First-principles data

## SnIrPtO$_6$ (No. 8)
r²SCAN+D3(BJ) results
density of states within about 0.4 eV of the Fermi level: 0.322 states/eV per atom
spin polarisation near the Fermi level: -41.64 %
largest spin moment on one atom: 0.660 μB
energy of mixing from SnPt2O6 and SnIr2O6 in the C2/m structure: 4.070 meV/atom

## Pt2Bi3Te (P-3), Br substituting for Te, 1 in 6
AM05 results
density of states within about 0.4 eV of the Fermi level: 0.464 states/eV per atom

## Y8BTe4S3 (R-3m), neutral Y vacancy (6-fold site), 32-atom cell, from the pure elements
DFT (r2SCAN) results
formation energy: 2.59 eV

## TiSi$_5$C$_6$ (No. 146), neutral $\mathrm{V_{C}}$ center (site 1 of 4), 48-atom cell, μ$_i$ = μ$_i$(pure element)
hybrid DFT (HSE06) results
formation energy: 2.71 eV

## Mg5Zn2In (Fmmm)
r²SCAN+SOC results
density of states within about 0.4 eV of the Fermi level: 0.352 states/eV per atom

## In$_3$PSb$_2$(0 1 0) surface (No. 8), 6.7 Å thin film
DFT (r2SCAN) results
mean distance to the nearest neighbour: 2.663 Å
distance between the film's outermost nuclei: 5.304 Å
shortest distance between two atoms: 2.537 Å

## Nb$_4$CrN$_5$(1 0 0) surface (No. 87), 10.3 Å thin film
hybrid DFT (HSE06) results
theoretical band gap: 0.00 eV

## Ni$_2$In$_3$ (No. 164), $\mathrm{Mo_{Ni}}$ center, 1 out of 12
DFT (PBEsol) results
density of states within about 0.4 eV of the Fermi level: 0.452 states/eV per atom